r²SCAN gives the Cu(Zn) defect in AlZn in P4/mmm (site fraction 1/16) (remark: doubtful) a ΔE_sub of -0.34 eV.
PET-OMat-S (machine-learned potential) gives Cd substituting for Mg (next to 12 Mg) in Mg7Au in Fm-3m (1 in 56) a ΔE_sub of -0.47 eV.
HSE06 gives In substituting for Ga in Au2GaSn2 in Cmc21 (1 in 6) a ΔE_sub of 0.08 eV.
MS0 predicts that the Sc(Ta) defect (14-fold site) in Al3Ta5 in Fmmm (site fraction 1/20) (remark: doubtful: it includes the strain energy of another functional's geometry) has a ΔE_sub of 0.44 eV.
SevenNet-0 (machine-learned potential) gives the Ni(Co) defect in CoSi4 in I4/mmm (site fraction 1/5) a ΔE_sub of 0.62 eV.
r²SCAN predicts that Se substituting for Te in ZrOTe in P4/nmm (1 in 8) (remark: doubtful: it includes the strain energy of another functional's geometry) has a ΔE_sub of -0.76 eV.
LDA predicts that the Ca(Au) defect in Au2Nb3 in I4/mmm (site fraction 1/10) (remark: doubtful: it includes the strain energy of another functional's geometry) has a ΔE_sub of 1.09 eV.
PBEsol gives the P(S) defect (next to 5 Cd and 1 Sn) in SnCd3S4 in P4/mmm (site fraction 1/16) (remark: doubtful) a ΔE_sub of 1.27 eV.